## low-density a-InGaZnO4 (ρ = 5.53 g/cm³), O atom (bonded to 2 In and 1 Ga; 3.53 Å from the defect) at an O vacancy holding one H (charge +1; as H on metal; the missing O was bonded to 3 In and 1 Zn; nearest metals In at 1.8 Å, In at 2.5 Å, In at 2.8 Å, In at 2.9 Å and Zn at 3.0 Å)
LAK on r2SCAN geometries results
remark: such values missed their lab check; a learned potential made the glass
quadrupole coupling C_Q of ¹⁷O: 4.37 MHz